monoclinic magnesium zinc oxide (Mg5ZnO6) (C2/m, monoclinic), +2% biaxial strain in (001), no Poisson relaxation
functional: AM05
remark: doubtful
hole mass (harmonic mean over directions): 1.642 m_e

Zr2S3Se, sheet, lattice parameters set to Sn2S3Se values
functional: r²SCAN+rVV10
hole mass (harmonic mean over directions): 0.250 m_e

3C-SiC (F-43m), +3% uniaxial strain along [110]
functional: GFN1-xTB (tight binding)
hole mass (harmonic mean over directions): 0.735 m_e
energy relative to the unstrained cell: 10.71 meV/atom
uniaxial stress, positive in tension: 10.06 GPa
measured: unstrained SiC (3C, F-43m): hole mass = 0.45 m_e

calcite-type GaBO3, uniaxial strain ∥ [1-100]: -1.5%, transverse dimensions constant
functional: PBEsol
remark: doubtful
hole mass (harmonic mean over directions): 1.341 m_e